DFT results

| Compound | Symmetry | Case | Theory | Remark | Result |
|---|---|---|---|---|---|
| Sr2IrN2 | No. 139 | neutral Sr vacancy (V_Sr), vs. pure elements, 25 atoms/cell | PET-OMAD-S (machine-learned potential) | - | defect formation enthalpy ΔH_f 3.02 eV |
| MgSc2Ir | - | (110)-oriented film, ~9 Å thick, indexed on the ordered crystal's axes, outermost Ir replaced by Rh | r2SCAN meta-GGA | - | density of electronic states g(E) within roughly 0.2 eV on either side of the Fermi level 0.820 states/eV per atom |
| Ti2As | No. 62 | (001) facet, 16.3 Å thick film | r2SCAN meta-GGA | - | WF 4.05 eV |
| BaSrS2O8 | No. 164 | - | DFT (PBEsol) | - | shear modulus (VRH average) 20.11 GPa; Hill Young's modulus E_H 53.45 GPa; elastic stiffness constant C11 82.43 GPa; elastic stiffness constant C12 41.05 GPa |
| Ba4Zn2BiSb3 | Cm | - | PET-OMat-S (machine-learned potential) | - | V/N 38.0 Å³/atom |
| BiInO3 | R3c | Ti substituting for Bi, 1 in 8 | r2SCAN meta-GGA | - | length of lattice vector a 5.788 Å; length of lattice vector c 14.52 Å; mean dopant–neighbour distance over the 6 closest atoms 2.135 Å; volume change per atom -3.120 % |
| Sr6N2BiSb | No. 225 | neutral Kr interstitial defect (Kr_i), vs. pure elements, 30 atoms/cell | DFT (PBEsol) | - | defect formation enthalpy ΔH_f 4.29 eV |
| BaCaAu2 | P4/mmm | Rb substituting for Ba, 1 in 8 | HSE06 hybrid DFT | - | density of electronic states g(E) within roughly 0.4 eV on either side of the Fermi level 0.561 states/eV per atom |
| TaIr5Al4 | No. 123 | - | HSE06 hybrid DFT | - | density of electronic states g(E) within roughly 0.4 eV on either side of the Fermi level 0.155 states/eV per atom |
| TiCoSi4 | No. 166 | (11-20) facet, 7.2 Å thick film | HSEsol | - | WF 4.70 eV |
| Cu4CrSe4 | No. 121 | W-on-Cr substitution (W_Cr), 1 in every 4 substituted | vdW-DF-C09 | doubtful: it includes the strain energy of another functional's geometry | energy of substitution 1.25 eV |
| Ti4WCo3 | P4/mmm | Hf substituting for Ti (next to 4 Co, 6 Ti and 4 W), 1 in 16 | r2SCAN+SOC | - | density of electronic states g(E) within roughly 0.4 eV on either side of the Fermi level 0.968 states/eV per atom |